Within PBEsol, NbRh5 (Cmmm) is found to have a density of states within about 0.2 eV of the Fermi energy of 0.812 states/eV per atom, a Voigt–Reuss–Hill shear modulus of 156.8 GPa, a Young's modulus E in the Hill approximation of 396.7 GPa, a ν_H of 0.265, a longitudinal acoustic velocity (polycrystalline average) of 6.395 km/s and a polycrystalline shear wave velocity of 3.616 km/s.
Within HSE06, ordered Sn0.5Ge0.5 (P-6m2) (-2% uniaxial strain along [0001]) is found to have a density of states within about 0.2 eV of the Fermi energy of 0.019 states/eV per atom.
W3TiN4 (P3m1) was studied in MGGAC, where its density of states within about 0.2 eV of the Fermi energy equals 0.458 states/eV per atom.
Al3Zr (zirconium trialuminide) (P4/mmm) (on the lattice of Mg3Zr) was studied in WC, where its density of states within about 0.2 eV of the Fermi energy equals 0.834 states/eV per atom and its mean magnitude of the group velocity on the Fermi surface equals 4.071 10⁵ m/s.
Within vdW-DF2, LaNi2PC (Cmcm) is found to have a density of states within about 0.2 eV of the Fermi energy of 0.859 states/eV per atom.
Within PBEsol, Fe3MnB2 (Fmm2) is found to have a density of states within about 0.2 eV of the Fermi energy of 0.994 states/eV per atom, a spin polarization P close to the Fermi level of 9.77 %, a Voigt–Reuss–Hill shear modulus of 164.9 GPa, a Young's modulus E in the Hill approximation of 400.4 GPa, a maximum spin magnetic moment on a single atom of 1.631 μB and a ν_H of 0.214.
Within WC, PdGa2 (Fm-3m) is found to have a density of states within about 0.2 eV of the Fermi energy of 0.379 states/eV per atom and a mean magnitude of the group velocity on the Fermi surface of 10.65 10⁵ m/s.
Within WC, A15 V3Ir (+3% uniaxial strain along [001]) is found to have a density of states within about 0.2 eV of the Fermi energy of 0.700 states/eV per atom, an energy relative to the unstrained structure of 14.29 meV atom⁻¹ and a uniaxial stress (tension positive) of 11.16 GPa.